Computed values

Mn3Co4Ge (space group I4/mmm), +1.6% biaxial strain in the (100) plane by HISS → net magnetic moment μ 2.55 μB per atom
RuCo3Mo4W2 (space group Amm2, No. 38) by DFT-PBEsol (remark: doubtful: two programs disagree under PBEsol) → net magnetic moment μ 0.08 μB per atom
LiSrCuCl3F3 (space group P1) by r2SCAN+D4 (remark: not the ground state) → net magnetic moment μ 0.22 μB per atom
NiCoCu10 (space group I4/mmm, No. 139), at the lattice parameters of Ir10CoNi by DFT-PBEsol → net magnetic moment μ 0.18 μB per atom
MnCd2Te3 (space group P63mc, No. 186) by DFT (LDA) (remark: not the ground state) → net magnetic moment μ 0.83 μB per atom
FeAlB2O6 (space group R-3, No. 148) by r2SCAN+rVV10 (remark: not the ground state) → net magnetic moment μ 0.50 μB per atom
MnAsS4 (space group C2/m, No. 12) by r2SCAN+rVV10+SOC → net magnetic moment μ 0.38 μB per atom
Nd2AuZnSi2 (space group P-6m2), at 2 GPa by optB88-vdW+U+SOC → net magnetic moment μ 1.12 μB per atom
AlRuMg (space group Pmmm, No. 47) by optB86b-vdW → net magnetic moment μ 0.07 μB per atom
GaZn2EuSi (space group I4mm, No. 107) by DFT (r2SCAN) → net magnetic moment μ 1.38 μB per atom
IrCo2Si3 (space group P4/mmm, No. 123), at the lattice parameters of Ru2IrSi3 by DFT (r2SCAN) → net magnetic moment μ 0.45 μB per atom
ScFeF6 (space group R-3, No. 148), at the lattice parameters of FeAuF6 by hybrid DFT (HSE06) → net magnetic moment μ 0.62 μB per atom
ZnFeMn2 (space group F-43m, No. 216) by MS-B86bl → net magnetic moment μ 2.45 μB per atom
Ga2AlMn6Si3 (space group Immm, No. 71) by DFT (r2SCAN) → net magnetic moment μ 1.22 μB per atom
CoZn3N (space group P4/mmm, No. 123), +2% axial strain along [001] at fixed cross-section by DFT-PBEsol → net magnetic moment μ 0.13 μB per atom
FeC2 (space group Pmmn) by DFT (LDA) → net magnetic moment μ 0.12 μB per atom